{"compound": "intermetallic Sc3Mg13", "space_group": "Amm2", "method": "r2SCAN meta-GGA", "enthalpy of formation [eV/atom]": -0.02}
{"compound": "monoclinic ScOF", "space_group": "P21/c", "method": "a photodiode's simulation (drift-diffusion, with HSE06's gap and AMSET on r²SCAN's bands)", "bandwidth-efficiency product [GHz]": 0.00, "quantum efficiency at a wavelength of 193 nm [%]": 0.00}
{"compound": "calcium thallium aluminum oxide Ca7Tl2AlO2", "space_group": "Cmmm", "method": "vdW-DF-cx", "volume [Å3/atom]": 22.8}
{"compound": "DySnO3Cl", "space_group": "C2/m", "system": "element: O, site: O3", "method": "the Bethe-Salpeter equation for an X-ray absorption spectrum (on r²SCAN's bands)", "remark": "at one of O's 3 sites", "O K-edge XANES first-peak cross section (BSE) [Mb]": 1.56}
{"compound": "scandium selenide Sc3Se", "space_group": "Cmcm", "method": "G₀W₀@r²SCAN", "G0W0 quasiparticle lifetime of electrons 2 eV above the Fermi level [fs]": 3.27, "electron λ_inel (2 eV, G₀W₀) [nm]": 0.6, "electron λ_inel (5 eV, G₀W₀) [nm]": 0.2, "G0W0 hole lifetime at 2 eV [fs]": 1.7, "G0W0 hole inelastic mean free path at 2 eV [nm]": 0.4}
{"compound": "T2-phase Ta5GeB2", "system": "wavelength: 633, thickness: 10", "method": "r²SCAN, for the best-conducting or the mean polarisation", "remark": "above a zero of ε1 at 0.64 eV that is too damped to count", "Epl of the lowest plasmon mode (best-conducting or average polarization) [eV]": 22.44}
{"compound": "scandium nickel silicide Sc3Ni4Si4", "space_group": "Immm", "method": "r2SCAN meta-GGA", "shear elastic modulus [GPa]": 102, "elastic modulus (E) [GPa]": 249}
{"compound": "LiNbO3-type MgTiO3", "space_group": "R3c", "experimental value": "MgTiO3 (R-3): band gap 3.7 eV (298 K)", "method": "HSE06 hybrid DFT", "computed smallest valence-to-conduction band separation at the same k-point [eV]": 5.31}